First-principles data

Compound  Space group  System  Theory  Remark  Result
InScY6N8  P2/m, #10  -1% isotropic strain within the (100) plane  r2SCAN  -  strain energy 3.428 meV atom⁻¹; direction-averaged in-plane stress σip (positive for tension) -3.786 GPa
Sn2Te3  R-3m, #166  +3% isotropic strain within the (0001) plane  rVV10  -  near-Fermi-level density of states (DOS, window half-width ≈ 0.2 eV) 0.569 states/eV per atom; direction-averaged in-plane stress σip (positive for tension) 0.666 GPa
NbFeAs  P-62m  -  LDA  not the ground state  magnetic moment per atom 0.14 μB per atom
FrKLuAgCl6  F-43m  -  HSE06  -  lowest photon energy hν with α ≥ 10 μm⁻¹ 6.109 eV; reflectance at 589 nm 7.004 %; n(589 nm) 1.720; optical constant k at λ = 589 nm 0.000; n(193 nm) 2.166; optical constant k at λ = 193 nm 0.289